{"formula": "SrLaYO4", "sg": "Pnma", "xc": "r2SCAN meta-GGA", "volume [Å³ per atom]": 16}
{"formula": "Sc7InGa2S12", "sg": "P-1, No. 2", "xc": "r2SCAN+rVV10", "volume [Å³ per atom]": 22}
{"formula": "NbReO6", "sg": "P-421m", "case": "no spin", "xc": "r2SCAN+rVV10", "volume [Å³ per atom]": 12}
{"formula": "Sc3Ni7B2", "sg": "R-3m, No. 166", "xc": "r2SCAN meta-GGA", "volume [Å³ per atom]": 12}